Formula, Space group, Theory, Remark, Formation energy [eV per atom]
ordered In₀.₇₅Ga₀.₂₅P, #47, r²SCAN, doubtful: it includes the strain energy of another functional's geometry, 0.24